formula  symmetry  case  theory  remark  result
orthorhombic PtAg₃HgCu₃  #47  -  r2SCAN+SOC  doubtful: it includes the strain energy of another functional's geometry  E_mix (ref. PtHg₄Cu₃ and PtAg₄Cu₃, both Pmmm) -14.43 meV atom⁻¹
YPdAs  Pnma  (100) surface, 3.5 Å film  TASK  -  valence band maximum below the vacuum level 1.69 eV
monoclinic Sc₃Te₄  #12  -  PET-MAD-S 1.6 (machine-learned potential)  -  min. optical phonon freq. at Γ (imag. as negative) 74.25 cm-1
trigonal HfTiBr₆  #162  Se substitutional on Br (SeBr), with 16.7% selenium  PBEsol  -  electronic DOS in a window of about ±0.4 eV centered on the Fermi energy 0.268 states/eV per atom; M_tot per cell 0.000 μ_B; highest spin moment of any atom 0.000 μ_B
rhombohedral Pd₃NiSb₈ (0001)  #148  thickness t = 3.7 Å  r2SCAN  -  surface energy σ 0.46 J/m2
Rb3TaS2Se2  Fmm2  -  LDA  -  mean atomic volume 31.3 Å³/atom
monoclinic Mg₂GaGe (0 1 0)  #11  thickness t = 4.0 Å  PET-MAD-S 1.6 (machine-learned potential)  -  surface energy σ 0.70 J/m2
cubic CaYRhPd  #216  Li substitutional on Pd (LiPd), site fraction 1/8  MACE-MPA-0 (machine-learned potential)  -  energy of substitution 1.34 eV